DFT results

Ga8Al [P-1]
functional: r2SCAN
elastic stiffness C44: 15.0 GPa
elastic stiffness C55: 16.2 GPa
elastic stiffness C66: 16.4 GPa
elastic stiffness C14: 3.3 GPa
elastic stiffness C15: -5.6 GPa
elastic stiffness C16: -7.0 GPa

cubic Ba2MgO6Po [Fm-3m]
functional: r2SCAN
5p orbital population per Ba atom (occupied states): 5.9
centroid of the occupied Ba 5p PDOS (E_VBM = 0): -10.27 eV
6p orbital population per Po atom (occupied states): 1.3
centroid of the occupied Po 6p PDOS (E_VBM = 0): -4.56 eV
2p orbital population per O atom (occupied states): 5.2
centroid of the occupied O 2p PDOS (E_VBM = 0): -1.66 eV